[HSE06 on r2SCAN geometries] InGaZnO4 (amorphous), O atom (bonded to 1 Ga and 2 Zn; 2.86 Å from the defect) at an O vacancy holding two H (charge +2; as one H on metal and a hydroxyl; the missing O was bonded to 3 In and 1 Zn; nearest metals Zn at 1.7 Å, In at 2.2 Å, In at 2.3 Å, In at 2.5 Å and Zn at 3.0 Å) (remark: such values missed their lab check; a learned potential made the glass): ¹⁷O NMR quadrupolar coupling parameter C_Q = 3.58 MHz